Computed values

We ran PBEsol on GaIn₂As₃ [I4̄m2, no. 119] (biaxial ε∥ = +1.2%, (001) plane) and found that its a-axis lattice constant is 4.254 Å, its cell parameter along the c axis is 17.65 Å, its crystallographic density Dx is 5.448 g/cm^3, its mean nearest-neighbor separation is 2.566 Å, its shortest center-to-vertex distance in the Ga coordination polyhedron is 2.505 Å and its longest Ga–X distance (X = first-shell neighbor) is 2.505 Å. We ran PBEsol on Mo₂WN₃ [C2/m, no. 12] (+1.2% strain applied along the [001] axis) and found that its a-axis lattice constant is 14.66 Å, its b lattice parameter is 2.817 Å, its cell parameter along the c axis is 5.744 Å, its crystallographic density Dx is 11.70 g/cm^3, its mean nearest-neighbor separation is 2.162 Å and its shortest center-to-vertex distance in the W coordination polyhedron is 2.153 Å.